N-decorated O vacancy near the interface of amorphous Al2O3 on amorphous InGaZnO4, 1.2 Å into the amorphous Al2O3 from interface 1 by HISS (remark: one site in one model; a metastable level in HSE06; the glass itself may hold the carrier; includes a wider rearrangement of the stack; the same calculation in HSE06 missed its lab check) -> thermodynamic transition level ε(+1/0) relative to the valence band maximum of amorphous InGaZnO4 0.93 eV
oxygen vacancy near the a-SiO2/a-InGaZnO4 interface (model 2), 5.5 Å into the amorphous InGaZnO4 from interface 2, at a site bonded to 3 Ga + 1 In by HSE06 (remark: one site in one model; one charge is only metastable; the glass itself may hold the carrier; not converged with the cell's size; this method missed its lab check) -> thermodynamic transition level ε(+1/0) relative to the valence band maximum of amorphous InGaZnO4 2.78 eV, EC − Et (+1/0, a-InGaZnO4) -0.16 eV, thermodynamic transition level ε(+1/0) relative to the valence band maximum of amorphous SiO2 3.53 eV, EC − Et (+1/0, a-SiO2) 3.94 eV